Cd₂PtSn (Cmc2₁, no. 36), with the lattice vectors of Mg₂PtSn / r²SCAN / density of states N(E) averaged over approximately EF ± 0.2 eV 0.345 states/eV per atom
TaCu₂ (Fd3̄m, no. 227), under biaxial strain of +1.6% in the (110) plane, other dimensions fixed / r²SCAN / density of states N(E) averaged over approximately EF ± 0.2 eV 1.816 states/eV per atom / direction-averaged in-plane stress σip (positive for tension) 6.094 GPa
trigonal BaSi₂, -1% strain applied along the [11̄00] axis / LAK / density of states N(E) averaged over approximately EF ± 0.2 eV 0.250 states/eV per atom / average vF 5.727 10⁵ m/s
V₃Fe (Pm3̄n, no. 223), with the lattice vectors of V₃Rh / SCAN (remark: doubtful) / density of states N(E) averaged over approximately EF ± 0.2 eV 0.909 states/eV per atom
1T-TiS₂ (P3̄m1, no. 164), shear strain of +1.5% between the [11̄00] and [112̄0] directions / rev-vdW-DF2 / density of states N(E) averaged over approximately EF ± 0.2 eV 0.180 states/eV per atom / average vF 2.932 10⁵ m/s / energy difference ΔE with respect to the unstrained lattice 0.745 meV per atom / shear stress component 0.854 GPa
HfAuZn₄ (P6/mmm, no. 191), -2.4% strain applied along the [0001] axis / OFR2 / density of states N(E) averaged over approximately EF ± 0.2 eV 0.342 states/eV per atom
Cs₃FeS₄ (I4/mmm, no. 139) / GGA-PBEsol (remark: not the ground state) / density of states N(E) averaged over approximately EF ± 0.2 eV 0.750 states/eV per atom / DOS spin polarization near EF -22.81 %
Pd₂B (P6₃/mmc, no. 194) / r²SCAN-L / density of states N(E) averaged over approximately EF ± 0.2 eV 0.505 states/eV per atom
Ca₃Y (Cmmm, no. 65), at 2 GPa / TPSS / density of states N(E) averaged over approximately EF ± 0.2 eV 1.766 states/eV per atom / average vF 1.601 10⁵ m/s
Rb₂PdPtO₄ (Amm2, no. 38), biaxially strained by -2.4% in the (100) plane / DFT-LDA / density of states N(E) averaged over approximately EF ± 0.2 eV 0.684 states/eV per atom / energy difference ΔE with respect to the unstrained lattice 5.880 meV per atom / direction-averaged in-plane stress σip (positive for tension) -2.030 GPa
niggliite (PtSn), shear strain of +1.2% between the [112̄0] and [11̄00] directions / GGA-PBEsol / density of states N(E) averaged over approximately EF ± 0.2 eV 0.367 states/eV per atom / average vF 9.673 10⁵ m/s / energy difference ΔE with respect to the unstrained lattice 0.180 meV per atom / shear stress component 0.261 GPa
hexagonal Ge₂Sb₂Te₅ / LDA+SOC (remark: doubtful: the k-mesh, or the interpolation on it, may be too coarse) / density of states N(E) averaged over approximately EF ± 0.2 eV 0.116 states/eV per atom
Mg₂Y₃Tl (P3̄m1, no. 164) / HSE / density of states N(E) averaged over approximately EF ± 0.2 eV 0.544 states/eV per atom
VPtSe2Te2 (P-3m1), on the lattice of TaPtSe2Te2 / r²SCAN+rVV10 / density of states N(E) averaged over approximately EF ± 0.2 eV 0.396 states/eV per atom / DOS spin polarization near EF 66.01 % / arithmetic mean of the Voigt and Reuss shear moduli 9.45 GPa / E_Hill 25.23 GPa / single-crystal elastic constant C11 77.76 GPa / single-crystal elastic constant C12 66.37 GPa
ZrTiPd₂ (P4/mmm, no. 123), biaxially strained by -1% in the (001) plane / r²SCAN / density of states N(E) averaged over approximately EF ± 0.2 eV 0.844 states/eV per atom / average vF 4.004 10⁵ m/s / energy difference ΔE with respect to the unstrained lattice 1.940 meV per atom / direction-averaged in-plane stress σip (positive for tension) -1.863 GPa
Na₂HgSnS₂Te₂ (Fmm2, no. 42), under uniaxial strain of +1.5% in the [001] direction, other dimensions fixed / GGA-PBEsol / density of states N(E) averaged over approximately EF ± 0.2 eV 0.100 states/eV per atom / energy difference ΔE with respect to the unstrained lattice 0.712 meV per atom / uniaxial tensile stress (negative in compression) 0.563 GPa
MnCo₃Pt₂Ni₂ (P4̄m2, no. 115), at 8 GPa / MS-B86bl / density of states N(E) averaged over approximately EF ± 0.2 eV 0.527 states/eV per atom / DOS spin polarization near EF -32.14 % / largest on-site spin moment 3.587 μB
SnTe₂ (I4/mcm, no. 140), with the lattice vectors of PbTe₂ / HSE / density of states N(E) averaged over approximately EF ± 0.2 eV 0.043 states/eV per atom
V₆CrGe (Pm3̄, no. 200), under uniaxial strain of +2.4% in the [001] direction, other dimensions fixed / r²SCAN / density of states N(E) averaged over approximately EF ± 0.2 eV 0.827 states/eV per atom / energy difference ΔE with respect to the unstrained lattice 7.668 meV per atom / uniaxial tensile stress (negative in compression) 7.748 GPa
MgPtGa (I4mm, no. 107) / DFT-LDA / density of states N(E) averaged over approximately EF ± 0.2 eV 0.265 states/eV per atom / average vF 8.604 10⁵ m/s
NpPd2Si2 (I4/mmm) / AM05 (remark: not the ground state) / density of states N(E) averaged over approximately EF ± 0.2 eV 2.086 states/eV per atom / DOS spin polarization near EF 66.65 % / largest on-site spin moment 3.501 μB
FeZnPb₂O₆ (R3, no. 146) / LDA+U / density of states N(E) averaged over approximately EF ± 0.2 eV 0.198 states/eV per atom / DOS spin polarization near EF -70.90 % / largest on-site spin moment 4.135 μB
PtLi₇ (Fm3̄m, no. 225), biaxially strained by +1% in the (001) plane / MS-B86bl (remark: doubtful: the k-mesh, or the interpolation on it, may be too coarse) / density of states N(E) averaged over approximately EF ± 0.2 eV 0.349 states/eV per atom
HfZrNi2Au (Cmmm), +2% biaxial strain in the (001) plane, other dimensions held / BEEF-vdW (remark: doubtful) / density of states N(E) averaged over approximately EF ± 0.2 eV 0.696 states/eV per atom